[a collision-limit estimate on r2SCAN-D4//PBE0-D3(BJ)] the gas-phase reaction [SbF3]2 → 2 SbF3 (remark: not checked against measurements; the dimer is a loose pair): log10 of an upper bound on the high-pressure rate constant in s⁻¹ (200 °C) = 12.4
[r2SCAN-D4//ωB97X-D3(BJ)] HOSO3⁻ formation by electron attachment to gas-phase H2SO4 with loss of a neutral hydrogen atom, parent molecule: sulfuric acid (remark: not checked against measurements): thermochemical threshold energy at 0 K = -0.11 eV